magnesium phosphide MgP2 in No. 33 | MACE-MPA-0 (machine-learned potential) | isotropic shear modulus μ (Hill approximation) 15.66 GPa | VRH-averaged elastic modulus E 42.94 GPa | isotropic Poisson ratio (VRH) 0.371 | v_L (polycrystal) 6.064 km s⁻¹ | speed of sound (shear waves, polycrystal) 2.743 km s⁻¹ | Debye temperature Θ_D from the average sound velocity 324.1 K
TiGeO4 in No. 47 | HSEsol | theoretical largest gap near E_F 3.185 eV | theoretical HOMO-LUMO energy gap ΔE_HL 3.185 eV
Ni-Cu-Al compound Ni4Cu3Al in No. 139 | SevenNet-0 (machine-learned potential) | average volume per atom 11.4 Å3/atom
Ti-Nb-Ga compound Ti4NbGa3 in No. 139 | r²SCAN | average volume per atom 16.0 Å3/atom
Y-Pt-Ga compound Y2PtGa8 in No. 123, neutral interstitial C (C_{i}), supercell size: 44 atoms | r²SCAN | max. displacement of host atoms 0.880 angstrom
Ca-Mg-Ag compound Ca3Mg2Ag in No. 12 | r²SCAN | cell length a 5.455 angstrom | lattice parameter b 16.32 angstrom | unit-cell edge length c 7.826 angstrom
titanium tantalum niobium carbide TiTa2Nb2C4 in No. 8 | PET-OMat-S (machine-learned potential) | formation enthalpy -0.69 eV/atom
Eu-Hg compound EuHg in No. 221, (110) face, film thickness 13.4 Å | PBEsol | surface energy 0.73 J m⁻²
ScZrAl in I4mm | LDA (remark: doubtful: it includes the strain energy of another functional's geometry) | formation enthalpy -0.30 eV/atom
CdSnO3 (cadmium metastannate) in No. 11, (010) face, film thickness 8.1 Å | HSE06 | surface energy 1.12 J m⁻²
Hf-Pt-Ga compound Hf4PtGa3 in No. 25, neutral Ga-on-Pt antisite defect (Ga_{Pt}), 32-atom supercell, referenced to the pure elements | MS-B86bl (remark: doubtful: it includes the strain energy of another functional's geometry) | defect formation enthalpy ΔH_f 1.18 eV
Fe-Co compound Fe2Co3, film, in (0001) orientation,, approximately 8 Å thick, {111} in cubic notation | WC | near-Fermi-level density of states (DOS, window half-width ≈ 0.2 eV) 0.873 states/eV per atom | spin polarization near the Fermi level -68.94 % | largest local spin magnetic moment μ_spin 2.636 μ_B
NbW3Se7Te in P3m1, neutral Se vacancy (site 4 of 7), 48-atom cell | GFN1-xTB (tight binding) | near-Fermi-level density of states (DOS, window half-width ≈ 0.4 eV) 0.374 states/eV per atom
TaCl3Br in No. 12 | RS-DDH | theoretical energy band gap 2.86 eV
CdAt2 in No. 43 | HSE06 | average volume per atom 48.4 Å3/atom
strontium copper silicide Sr2CuSi in No. 160 | PET-OMAD-S (machine-learned potential) | formation enthalpy -0.34 eV/atom
Ta-Mn-Co-Ga compound TaMnCoGa in No. 216 | r²SCAN | bulk modulus B 233 GPa
Mg3CdSeTe3 in No. 38 | PBEsol | v_L (polycrystal) 3.663 km s⁻¹ | speed of sound (shear waves, polycrystal) 1.732 km s⁻¹ | Debye temperature Θ_D from the average sound velocity 183.1 K
scandium silver fluoride ScAgF4 in No. 14, (010) face, film thickness 7.8 Å | HISS | ionisation energy 8.36 eV
IrAsTe in No. 29 | PBEsol | formation enthalpy -0.45 eV/atom
Cd2SnSiAs4 in No. 82, Ta incorporated on the Sn sublattice (Ta_{Sn}), on 1 of 4 sublattice sites | r²SCAN | cell length a 6.004 angstrom | unit-cell edge length c 11.50 angstrom | average bond length at the dopant site (4 nearest neighbors) 2.499 angstrom | relative change in mean atomic volume -0.752 %
platinum nickel germanide PtNiGe in No. 129 | PET-OMat-S (machine-learned potential) | average volume per atom 13.9 Å3/atom
molybdenum aluminum carbide Mo2AlC in No. 160, Mn incorporated on the Mo sublattice (Mn_{Mo}) (site 2 of 2), on 1 of 14 sublattice sites | r²SCAN | substitutional energy 0.00 eV
strontium silver copper antimonide Sr2AgCu3Sb4 in No. 115, neutral Cu vacancy (V_{Cu}) (4-fold site), supercell size: 30 atoms | HSE06 | near-Fermi-level density of states (DOS, window half-width ≈ 0.4 eV) 0.307 states/eV per atom